Computed values

PBE0-D3(BJ)//ωB97X-D3(BJ) run on gas-phase dissociation AsH2(OiPr) → AsH(OiPr) + H (remark: not checked against measurements) finished: bond dissociation energy at 0 K = 2.82 eV
DD-r2SCAN run on wurtzite AlN (P63mc), Y on Al's site next to a vacancy of Al, net spin 3 μB at charge 0 and 2 μB at charge -1 (remark: the spin is unsure; such values missed their lab check) finished: emission width at 0 K (electron capture at charge 0) = 0.46 eV, emission width at 0 K (hole capture at charge -1) = 0.49 eV
LC-ωPBE-D3(BJ)/SMD//B3LYP-D4 with no outer waters run on aqueous conversion of [Zr(C2H4NO2)2(OH)2(H2O)] (capped octahedral, singlet, ligand bound by 2 amine N and 2 carboxyl O) to [Zr(C2H4NO2)(C2H5NO2)(OH)3(H2O)] (octahedral, singlet, ligand bound by 2 carboxyl O, protonated at amine N), balanced by liquid water; ligand, in any protonation state: glycinate (remark: not checked against measurements) finished: standard Gibbs energy change at 25 °C = 14.1 kJ/mol
harmonic transition-state theory on r2SCAN+rVV10//rev-vdW-DF2 run on reaction CCHCH2CCCH2CHC* + O* → CCHCH2CCCHCHC* + OH* on the Rh(211) surface (remark: the same calculation in rev-vdW-DF2 missed its lab check on barriers; the slab's lower magnetic state isn't used) finished: log10 of the forward rate constant in s⁻¹ (200 °C, per site at unit coverages) = 3.8, log10 of the forward rate constant in s⁻¹ (300 °C, per site at unit coverages) = 5.4, log10 of the forward rate constant in s⁻¹ (400 °C, per site at unit coverages) = 6.5, log10 of the backward rate constant in s⁻¹ (300 °C, per site at unit coverages) = -1.4
HSE06 on r2SCAN+rVV10 geometries run on La,Ge-codoped polar orthorhombic (Pca2_1) Hf0.5Zr0.5O2 with La on 6.25% and Ge on 3.12% of the cation sites and compensating vacancies on 1.56% of the O sites, σ = 0, one Zr15Hf14La2GeO63 SQS supercell, coherent polarization reversal with polar/spacer layer exchange (remark: not checked against measurements; includes an atom's hop to another site) finished: switching barrier = 34.7 meV per formula unit
ωB97M-V/SMD//B3LYP-D4 run on the aqueous cleavage of the Si-N bond of Si(NH2)F2-NHSiH3 (a cluster model of silicon nitride) by water, 3 further explicit waters, in pure water, associative path (remark: this method missed its lab check) finished: Gibbs energy of the reactant complex relative to the separated reactants (25 °C) = 20.8 kJ/mol, Gibbs energy of the first transition state relative to the separated reactants (Si-O forms, 25 °C) = 34.0 kJ/mol, Gibbs energy of the first intermediate relative to the separated reactants (adduct, 25 °C) = 21.6 kJ/mol, Gibbs energy of the second transition state relative to the separated reactants (H transfer, 25 °C) = 39.2 kJ/mol, Gibbs energy of the second intermediate relative to the separated reactants (adduct, 25 °C) = 35.7 kJ/mol, Gibbs energy of the third intermediate relative to the separated reactants (adduct, 25 °C) = -34.4 kJ/mol
scalar-relativistic r2SCAN run on pair of neutral Al and Ru atoms in vacuum, lowest potential curve found, separated-atom asymptote set to zero (remark: not checked against measurements) finished: interaction energy (0.5 Å apart) = 1092.3 eV, interaction energy (0.6 Å apart) = 618.1 eV, interaction energy (0.7 Å apart) = 376.2 eV, interaction energy (0.8 Å apart) = 237.1 eV, interaction energy (0.9 Å apart) = 150.7 eV, interaction energy (1 Å apart) = 94.70 eV
r2SCAN on r2SCAN+rVV10 geometries run on a-Hf2Si2O5N2, reaction Hf-N + NH3 → Hf-NH2 + H-N of one molecule with one Hf-N bond, a single typical 2.38 Å bond between the attacked Hf (bound to 4 O, 2 N) and the leaving N (bound to 2 Si, 2 Hf, angles to the bond 94°, 96°, 141°) (remark: not checked against measurements; a learned potential made the glass; the search is unsure in glasses with a metal) finished: energy of the molecule beside the bond before it reacts (relative to the free gas and the empty glass) = 0.32 eV
scalar-relativistic r2SCAN run on an isolated pair of neutral H and In atoms, lowest electronic state found, relative to the separate atoms (remark: not checked against measurements) finished: interaction energy (0.6 Å apart) = 64.43 eV, interaction energy (0.7 Å apart) = 38.69 eV, interaction energy (0.8 Å apart) = 23.95 eV, interaction energy (0.9 Å apart) = 14.61 eV, interaction energy (1 Å apart) = 8.506 eV, interaction energy (1.1 Å apart) = 4.450 eV
HSE06 run on HfO2/SiO2 on Si(001) (model 2), O atom (bonded to 3 Hf at 1.98 to 2.10 Å; 1.7 Å into the amorphous HfO2 from the SiO2/HfO2 interface nearest the channel's lower face) in a stack (remark: one small model of the interface) finished: intrinsic-atomic-orbital (IAO) charge of O (ground state) = -0.75 e
CCSD(T)//ωB97X-D3(BJ) run on gas-phase dissociation NsBu2 → CH3CH2CH(CH3)NC(CH3)CH2CH3 + H, parent molecule: di-sec-butylaminyl radical (remark: not checked against measurements) finished: bond dissociation energy at 0 K = 1.19 eV
RPBE run on Σ9 (114)[1-10] symmetric tilt grain boundary in bcc Mo, 0 K tensile test along the boundary normal without Poisson contraction, 36-site bicrystal, smallest width 4.5 Å, boundary separation 14 Å, cutoff energy 450 eV, strain referenced to the pristine bicrystal length, tensile positive (remark: not fully relaxed) finished: normal stress (at 13.5% strain) = 16.9 GPa, normal stress (at 15% strain) = 15.5 GPa
rev-vdW-DF2 run on R-type H-MoTe2 homobilayer with AbA BcB registry, P = 0.5 GPa along the layer normal, ABC notation starting at the bottom, uppercase for anion sites (remark: not checked against measurements) finished: valence band maximum relative to the vacuum above = -5.031 eV, conduction band minimum relative to the vacuum above = -4.082 eV
r2SCAN+rVV10 run on Ca-doped polar orthorhombic HfO2 (Pca2₁) with Ca on 3.12% of cation sites and charge-compensating vacancies on 1.56% of O sites, Hf31CaO63 SQS supercell, one configuration, matched to the polar phase's (001) plane at -3% biaxial strain, own lowest-energy orientation (remark: not checked against measurements) finished: shortest edge of the pseudocubic cell = 4.871 Å, middle edge of the pseudocubic cell = 5.078 Å, longest edge of the pseudocubic cell = 5.294 Å
RPBE//r2SCAN+rVV10 run on amorphous SiO2 bearing 1.4 free OH groups per nm², ligand transfer O* + NbF5 → O-NbF4* + F*, which hands F to a top Si atom (originally bonded to 4 O), lateral cell area of 1.45 nm² (remark: not checked against measurements; a lower path may exist; one patch of a glass that a learned potential made; the site is in a strained three-membered ring; the surface is metastable, as it has a lower form) finished: activation barrier (from the adsorbed state) = 0.94 eV, transition-state energy (relative to the separated reactants) = 1.35 eV, reverse barrier = 1.39 eV, overall barrier (largest rise from any state to a later one) = 1.35 eV
PBEsol on r2SCAN+rVV10 geometries run on rutile TiO2 with 2 La_Ti and 1 V_O per 8-f.u. cell, lowest-energy config. found, film: (001), biaxial strain: 0%, SG P1, axes: ideal rutile with a ≤ b (remark: this method missed its lab check; the rutile cell is partly reconstructed) finished: optical permittivity along a = 4.95, optical permittivity along b = 5.05, optical permittivity along c = 5.43
PBEsol run on Sr-doped polar orthorhombic HfO2 (Pca2₁) with Sr on 3.12% of cation sites and charge-compensating vacancies on 1.56% of O sites, Hf31SrO63 SQS supercell, one configuration, matched to the polar phase's (111) plane at -2% biaxial strain, own lowest-energy orientation (remark: not checked against measurements) finished: energy relative to the polar Pca21 film = 0.0 meV per formula unit
ωB97M-V//r2SCAN+rVV10 run on GaMe3 adsorbed on bare InP(110), coverage 0.68 per nm², intact (remark: the same calculation in r2SCAN+rVV10 missed its lab check; at best metastable, as a reacted form is lower in r2SCAN+rVV10) finished: adsorption energy (negative if bound) = -1.19 eV
DD-RSH-CAM run on corundum (Al2O3), Ce on the Al site (remark: the carriers may be the host's own; a charge may not be stable; not checked against measurements) finished: highest stable charge = 2 e
optB88-vdW//r2SCAN+rVV10 run on bare W(110), reaction Ru(C6H6)(chd) → C12H13Ru* + H* (by C-H scission; Ru(C6H6)(chd) = (benzene)(1,3-cyclohexadiene)ruthenium), 1.13 nm² cell (remark: not checked against measurements) finished: reaction energy (from the separated reactants to the adsorbed products, with the surface annealed) = -4.71 eV
r2SCAN+rVV10 run on pristine monoclinic HfO2(-111) slab after swapping 0.8 O atoms per nm² for 2 F atoms each, lateral cell area of 1.31 nm² finished: highest occupied level of the slab (relative to vacuum) = -6.90 eV, lowest unoccupied level of the slab (relative to vacuum) = -2.41 eV
RPBE//rev-vdW-DF2 run on reaction Al(CH3CH(CH3)O)(N(CH3)2)2* → Al(N(CH3)2)2* + CH3CH(CH3)O* on Al-terminated γ-TiAl(110) finished: activation barrier from the adsorbed reactant = 0.64 eV, energy of the transition state relative to the gas-phase reactant = -0.64 eV
rev-vdW-DF2 on r2SCAN+rVV10 geometries run on single Cr atom on freestanding 1T-HfSe2 monolayer with one Se vacancy in the top Se layer (remark: not checked against measurements; may not be converged; assumes that the spin changes freely) finished: barrier to pass through the sheet from where it lands (from above) = 1.16 eV, barrier to pass through the sheet from where it lands (from below) = 0.89 eV
r2SCAN+rVV10//rev-vdW-DF2 run on decomposition of CHCHCCH* to CHCCH* + CH* on the Si-terminated (10-11) facet of hexagonal-phase MoSi2 (remark: not checked against measurements) finished: reaction energy (each species adsorbed separately) = 0.04 eV
r2SCAN+rVV10 run on β-Si3N4(0001) covered with NH2 (6.0 nm⁻²) and NH (6.0 nm⁻²), gain peak (mostly the symmetric C-H stretch of CH3 bonded to C) in the infrared difference spectrum (after less before, reacting groups only, field normal to the surface, 20 cm-1 line width) of the step N-H* + Hf(NEtMe)4 → N-Hf(NEtMe)3* + HNEtMe, lateral cell size 1.5 nm² (remark: such values missed their lab check in r2SCAN+rVV10; the product may have lower forms) finished: harmonic wavenumber = 3010 cm-1
r2SCAN run on ZnO, H interstitial adjacent to a missing O atom, spin-polarized, total moment 1 μB at charge state +2 and 0 μB at charge state +1, not the lowest-energy structure but a metastable one at charge state +1 (remark: one charge is never the lowest (negative U); the pair isn't bound at some charges; one charge would lose its carrier to a band; such energies were too low in their lab check) finished: vertical emission energy if radiative (electron capture at charge +2) = 0.33 eV, vertical photoionization energy (hole release from charge +2) = 0.92 eV
LAK + Boltzmann transport with a constant relaxation time run on Li2La2Ge3 (Cmcm), geometry optimized at the r²SCAN level, axis convention a < c < b (remark: the same calculation in r2SCAN missed its lab check on Hall coefficients for a constant mean free path; a component's sign depends on the scattering that is assumed; so anisotropic that a polycrystal's value can lie far from the mean) finished: ordinary weak-field Hall coefficient at 295 K (negative if electron-like) (field along a) = -0.704 ×10⁻¹⁰ m³/C, ordinary weak-field Hall coefficient at 295 K (negative if electron-like) (field along b) = 29.6 ×10⁻¹⁰ m³/C, ordinary weak-field Hall coefficient at 295 K (negative if electron-like) (field along c) = 63.9 ×10⁻¹⁰ m³/C, ordinary weak-field Hall coefficient at 295 K (negative if electron-like) (averaged over directions) = 30.9 ×10⁻¹⁰ m³/C
harmonic transition-state theory on RPBE//rev-vdW-DF2 run on reaction of adsorbed SiH4 with adsorbed Cl to form adsorbed SiH3 and adsorbed HCl on the Si-terminated (10-12) facet of TaSi2 (remark: only an estimate, as no saddle converged) finished: log10 of the forward rate constant in s⁻¹ (200 °C, per site at unit coverages) = -1.7, log10 of the forward rate constant in s⁻¹ (300 °C, per site at unit coverages) = 1.1, log10 of the forward rate constant in s⁻¹ (400 °C, per site at unit coverages) = 3.0, log10 of the backward rate constant in s⁻¹ (300 °C, per site at unit coverages) = 5.6
ωB97M-V//ωB97X-D3(BJ) run on the gas-phase dissociation RuCl3Br⁻ → RuCl2Br⁻ + Cl (remark: not checked against measurements) finished: dissociation energy at 0 K = 2.72 eV
r2SCAN+rVV10//rev-vdW-DF2 run on SiH2CH3* ⟶ SiHCH3* + H* dissociation on the mixed Ru/Si-terminated (110) facet of RuSi (CsCl type) (remark: not checked against measurements) finished: reaction energy (each species adsorbed separately) = 0.17 eV
r2SCAN+rVV10 run on Si32P4O74 supercell representing PSG with Si/P = 8, reaction P-O + H2O → P-OH + H-O of one molecule with one P-O bond, one representative 1.54 Å P–O bond in a 157° P–O–Si linkage, with 4 O ligands on the attacked P and 1 P and 1 Si on the leaving O (remark: the glass is a bond-switching model; the highest of 2 saddles; the H passes by way of another atom; a higher saddle may lie on the way) finished: calculated gap of the cell at Γ (at the transition state) = 5.37 eV
TASK run on an N vacancy near the interface of SiO2 on Si3N4, 3.1 Å into the amorphous Si3N4 from interface 1, at a site bonded to 3 Si (remark: one site in one model; shallow levels aren't counted) finished: stable charge with the Fermi level at the VBM of amorphous Si3N4 = 1 e, stable charge with the Fermi level at the CBM of amorphous Si3N4 = -4 e